Calculated properties

hexagonal WNb$_{2}$TaS$_{8}$ (#187), Se$_\text{S}$ defect (site 3 of 4), 1 out of 32 by r2SCAN+D3(BJ) -> c-axis length 24.61 Å